DFT results

compound  system  method  remark  intrinsic coercive field from the path's steepest slope (forward) [MV/cm]  intrinsic coercive field from the path's steepest slope (backward) [MV/cm]
polar Pca2₁ phase of Hf₀.₅Zr₀.₅O₂ with 3.12 cat.% Mg and compensating vacancies on 1.56% of O sites  (111) layer under equibiaxial strain of -3%, one Zr₁₆Hf₁₅MgO₆₃ special quasi-random cell, domain-wall-free switching with interchange of spacer and polar sublayers  LDA  the same calculation in r2SCAN+rVV10 missed its lab check; real films switch at far lower fields  10.0  6.8